Calculated properties

We ran r²SCAN on MgAu3 [Pm-3m] and found that its formation energy from the elements is -0.4 eV atom⁻¹.
We ran GGA-PBEsol on Ti4Ag9C3 [R-3m] and found that its formation energy from the elements is -0.4 eV atom⁻¹.
We ran r2SCANh on chalcopyrite ZnSiAs2 [I-42d] and found that its formation energy from the elements is -0.3 eV atom⁻¹. As measured, ZnSiAs2 (I-42d) has a formation enthalpy of -92.9 kJ/mol.
We ran HSEsol on BaBiScHfS6 [Pc] and found that its formation energy from the elements is -1.6 eV atom⁻¹.
We ran r²SCAN on GaAl3As4 [P-4m2] and found that its formation energy from the elements is -0.6 eV atom⁻¹.
When HfTi4Mo3 [R-3m] is calculated with r²SCAN, the formation energy from the elements is -0.1 eV atom⁻¹.
When TeSe2 [P-1] is calculated with r²SCAN, the formation energy from the elements is 0.0 eV atom⁻¹.
We ran r²SCAN on Mo2Ga3Al7 [P321] and found that its formation energy from the elements is -0.2 eV atom⁻¹.